Compound, Space group, Method, Bulk elastic modulus [GPa]
AlZnNi3Ca, P2/m, r2SCAN, 113
ZnAgMgY, F-43m, r2SCAN, 69
Mn4Nb2Si5, Ibam, r2SCAN, 155
GaAuTi, F-43m, r2SCAN, 132
SnSr2Te3, Immm, r2SCAN+rVV10, 39
(O2)Mn2F9, C2/c, r2SCAN+U+rVV10, 32
GaIr2LaSi, P4/nmm, r2SCAN, 163
C12H32Br2CoO10, P-1, r2SCAN+rVV10, 15
Al3ScYSi2, Cm, r2SCAN, 96
Zn3PdSc, Pm-3m, r2SCAN, 107
InPd2RhSc4, R-3m, r2SCAN, 111
NbTeSe, R3m, r2SCAN+rVV10, 41